Q: What does scalar-relativistic r2SCAN give for a pair of neutral Be and Tc atoms in vacuum (lowest electronic state found, spin-unrestricted)?
A: The mean-square total spin ⟨S²⟩ at a distance of 0.8 Å is 0.76, the mean-square total spin ⟨S²⟩ at a distance of 0.9 Å is 0.76, the mean-square total spin ⟨S²⟩ at a distance of 1 Å is 0.77, the mean-square total spin ⟨S²⟩ at a distance of 1.1 Å is 3.88, the mean-square total spin ⟨S²⟩ at a distance of 1.2 Å is 3.91 and the mean-square total spin ⟨S²⟩ at a distance of 1.3 Å is 3.97.

Task: estimate the LAK ΔSCF on r2SCAN geometries result for an O atom (bonded to 3 Hf at 2.02 to 2.16 Å; 2.7 Å from the defect's centre; 4.4 Å into the monoclinic HfO2(010) from the electrode's outer plane) at C on O's site (2.2 Å into the monoclinic HfO2(010) from the electrode's outer plane) in a stack of TiN(001)/m-HfO2(010)/TiN(001) stack with 3.7 extra O atoms per nm² (remark: atoms' shifts narrowly missed their lab check; one small model of the interface).
Answer: O 1s binding energy shift with respect to the same atom without the defect -0.41 eV

Task: estimate the HSE06 on r2SCAN geometries result for an O atom (bonded to 2 Ga and 1 Zn at 1.84 to 1.93 Å) in InGaZnO4 in the amorphous phase (defect-free, quenched sample 2) (remark: such values missed their lab check; a learned potential made the glass).
Answer: ¹⁷O quadrupolar coupling constant C_Q 4.26 MHz

Task: estimate the r2SCAN result for interstitial Ru in monoclinic HfO2 [P21/c] (net spin 2 μB at charge +4 and 1 μB at charge +3) (remark: an unsure charge correction; the host also self-traps holes; such barriers missed their lab check, and real ones can be far lower).
Answer: classical barrier for hole capture at charge state +3 (configuration-coordinate diagram) 0.06 eV and Marcus activation energy for hole capture by the defect in charge state +3 0.06 eV

Q: What does PBEsol give for monolayer WSe2 with an adsorbed Pt_3 cluster (lowest form found, unreacted with the surface) (remark: the same calculation in r2SCAN+rVV10 missed its lab check)?
A: The energy per atom to break the cluster up completely into isolated adatoms on the surface is 0.59 eV, the detachment energy of one atom to an isolated adatom is 1.51 eV and the E_form per atom (vs. bulk metal) is 2.65 eV.

Q: What does r2SCAN+rVV10 give for (001)-oriented polar orthorhombic Hf0.5Zr0.5O2 (space group Pca2_1) between short-circuited (110)-oriented rhodium electrodes (8 cation planes thick, ordered alloy, fcc Rh strained to fit the film, abrupt single-domain model, polarization counted from cubic fluorite, polarized from bottom to top, with one O vacancy in the outermost layer at the bottom interface, one per 79 Å², neutral cell, planes counted from the interface that the polarization points away from) (remark: not checked against measurements)?
A: The out-of-plane polar cation–anion displacement in cation layer 2 is 0.31 Å, the out-of-plane polar cation–anion displacement in cation layer 3 is 0.32 Å, the out-of-plane polar cation–anion displacement in cation layer 4 is 0.32 Å, the out-of-plane polar cation–anion displacement in cation layer 5 is 0.32 Å, the out-of-plane polar cation–anion displacement in cation layer 6 is 0.33 Å and the out-of-plane polar cation–anion displacement in cation layer 7 is 0.35 Å.

Task: estimate the r2SCAN result for hexagonal gallium(III) nitride [P6_3mc] (wurtzite structure, in shear on (10-10) along [0001], other stresses relaxed).
Answer: shear modulus G at small strain 97 GPa

Q: What does r2SCAN give for chlorine atom replacing aluminum at the Σ3 [1-10](111) symmetric tilt grain boundary in RhAl of CsCl type (substituting on the most compressed Al site, one solute atom per 0.61 nm²) (remark: not checked against measurements; the solute relaxes over 1 Å off that site)?
A: The E_seg vs. substitutional solute in bulk RhAl (E_seg < 0: segregation favored) is -0.53 eV.

Q: What does PBEsol + a Boltzmann size-effect model give for orthorhombic NbRh [Pmma] ((010) top surface, current along [001], single crystal with fully diffuse surfaces) (remark: not checked against measurements; its bulk resistivity comes from a calculation that missed its lab check; the lattice has imaginary phonons at 295 K in one or more functionals)?
A: The resistivity of a 5 nm wide square wire at 295 K is 36.3 μΩ cm, the resistivity of a 10 nm wide square wire at 295 K is 30.6 μΩ cm and the resistivity of a 20 nm wide square wire at 295 K is 28.0 μΩ cm.

Q: What does r2SCAN-D4//ωB97X-D3(BJ) give for the gas-phase dissociative electron attachment e⁻ + Ru(CO)3(NCMe) → Ru(CO)2(NCMe)⁻ + CO (NCMe: acetonitrile) (remark: not checked against measurements)?
A: The thermochemical threshold Eth(0 K) is 0.78 eV.

Task: estimate the HSE06 result for a vacancy–H defect pair (V_{Si}–H_{i}) in 4H-carborundum (4H polytype, charge -2, spin 1/2, on the quasi-cubic site of Si, about C1 symmetry, nucleus: C with 3 Si at 1.83 to 1.84 Å, with the most spin).
Answer: principal ¹³C hyperfine coupling constant of smallest magnitude 50.2 MHz, intermediate-magnitude principal value of the ¹³C hyperfine tensor 50.3 MHz, largest-magnitude principal value of the ¹³C hyperfine tensor 230 MHz and core contribution to A_iso(¹³C) -68.7 MHz

Q: What does ωB97M-V//ωB97X-D3(BJ) give for the electron-induced ion-pair dissociation of gaseous CrO2(NH2)2 into NH2⁺ and CrO2(NH2)⁻ (remark: not checked against measurements; unsure, as CCSD(T) disagrees; the double hybrid and the other functionals disagree; a structure keeps a stray imaginary mode)?
A: The thermochemical threshold Eth(0 K) is 11.24 eV.

Q: What does HSE06 give for a Si dangling bond (backed by two Si and one O) with added H near the interface of HfO2/nitrided SiO2 on Si(001) (0.4 Å into the Si from interface 1, the upper (001) face of Si against SiO2) (remark: one site in one model; a lower structure may be missing; this method missed its lab check)?
A: The defect binding energy (positive if binding is favorable) relative to H_i placed 6.5 Å inside the Si, with the Fermi energy at the VBM of Si is 1.90 eV, the E_bind w.r.t. interstitial H lying 6.5 Å into the Si (mid-gap Fermi energy in Si, positive for exothermic binding) is 2.76 eV and the binding energy relative to interstitial H at a depth of 6.5 Å in the Si (positive if bound) with the Fermi level at the Si conduction band minimum is 2.57 eV.

Q: What does r2SCAN+rVV10 give for Ba-substituted polar orthorhombic ZrO2 with Ba on 3.12% of cation sites and 1.56% of the O sites vacant to compensate it (stress-free, one quasi-random Zr31BaO63 cell) (remark: not checked against measurements)?
A: The bulk modulus (Voigt–Reuss–Hill average) is 195 GPa and the Hill-averaged shear modulus is 101 GPa.

Task: estimate the rev-vdW-DF2//r2SCAN+rVV10 result for the reaction SiH2Cl2(g) → SiHCl2* + H* (dissociative adsorption) at the two atoms of one dimer (bare Si and bare Si) on clean 2×1-reconstructed Si(001) surface with one Sb atom at the nearest like surface site to which the reaction site is not bonded (2.36 nm² cell) (remark: not checked against measurements).
Answer: binding energy before reaction (negative if bound) -0.41 eV, E(product) − E(separated reactants) -2.24 eV and reaction energy ΔE, separated reactants → product, at the most favorable site found -2.33 eV

Task: estimate the RPBE//r2SCAN+rVV10 result for the reaction AlH* + F* + H2(g) → AlH2* + HF(g) at a top Al atom (originally bonded to 4 F and 2 O) on glassy AlOF (in a rebuilt form of the surface, 1.39 nm² cell) (remark: not checked against measurements; a state may be metastable; one site of one small amorphous model).
Answer: ΔE_uptake of the ligand 1.81 eV

Task: estimate the HSE06 result for orthorhombic LuPd2Si [Pnma] (r2SCAN structure, axes c < b < a).
Answer: ballistic conductance per unit area across the (001) plane 0.182 ×10¹⁵ S/m², ballistic conductance per unit area across the (100) plane 0.201 ×10¹⁵ S/m², ballistic conductance per unit area across the (010) plane 0.337 ×10¹⁵ S/m², ballistic conductance per unit area across the (110) plane 0.268 ×10¹⁵ S/m², ballistic conductance per unit area across the (101) plane 0.200 ×10¹⁵ S/m² and ballistic conductance per unit area across the (011) plane 0.251 ×10¹⁵ S/m²

Task: estimate the r2SCAN on HSE06 geometries result for Ti on Zr's site in monoclinic ZrO2 [P21/c] (charge +1, spin 1/2, about C1 symmetry, nucleus: Zr with 7 O at 2.04 to 2.26 Å, 2.26 Å from the atom with the most spin) (remark: a lower, rearranged state exists).
Answer: atomic spin population (Voronoi partitioning) -0.013 electrons

Task: estimate the r2SCAN+rVV10 result for one CO2 molecule in SiO2 glass (at one cell's bottleneck, in a ring of 9 Si and 9 O atoms, centred 2.2 Å from the nearest atom of the undisturbed glass, closest contact C to O 2.49 Å, at the transition state) (remark: a learned potential made the glass).
Answer: net AIM charge on the molecule -0.03 e, greatest distance between bonded atoms of the molecule 1.169 Å, maximum atomic displacement of the glass 0.36 Å and strain energy E_strain of the host glass 0.36 eV

Task: estimate the r2SCAN+rVV10 result for polar orthorhombic (Pca21) HfO2 with Gd on 6.25% of the cation sites and compensating vacancies on 1.56% of the O sites ((111) film at 0% biaxial strain, one quasi-random Hf30Gd2O63 cell, single domain, axis 1 the long one and 3 along the polarization as counted from fluorite) (remark: not checked against measurements).
Answer: elastic tensor component C44 92 GPa, elastic tensor component C55 86 GPa and elastic tensor component C66 124 GPa

Task: estimate the ωB97M-V//ωB97X-D3(BJ) result for the gas-phase dissociative ionization e⁻ + ZnMeEt → ZnEt + CH3⁺ + 2 e⁻ (remark: not checked against measurements).
Answer: thermochemical threshold Eth(0 K) 12.85 eV

Q: What does r2SCAN+rVV10 give for the Cl_S + V_S pair on opposite faces of a free-standing 2H-WS2 monolayer (remark: not checked against measurements)?
A: The complex binding energy (energy released on pairing) for neutral defects is 0.62 eV.

Task: estimate the r2SCAN+rVV10 result for the reaction Mo(CO)6 → Mo(CO)5* + CO at a full inhibitor layer of acetylacetone (enol) (bound by Hacac + OH* → C5H7O2* + H2O; 3.6 per nm²) on a-Al2O3 (7.2 OH/nm²) (1.11 nm² cell) (remark: a surface atom is drawn up, over an unknown barrier; an unconfirmed saddle; one patch of a glass that a learned potential made; the slab has a lower form).
Answer: partial charge of the reacting O atom at the transition state from Bader analysis -1.40 e, partial charge of the reacting Mo atom at the transition state from Bader analysis 1.47 e and partial charge of the reacting C atom at the transition state from Bader analysis 1.14 e

Q: What does scalar-relativistic r2SCAN give for a pair of neutral H and Cs atoms in vacuum (lowest electronic state found)?
A: The ΔE from the lowest to the next-lowest electronic configuration found at R = 0.8 Å is 0.04 eV, the ΔE from the lowest to the next-lowest electronic configuration found at R = 0.9 Å is 0.02 eV, the ΔE from the lowest to the next-lowest electronic configuration found at R = 1.2 Å is 0.28 eV and the ΔE from the lowest to the next-lowest electronic configuration found at R = 1.3 Å is 0.69 eV.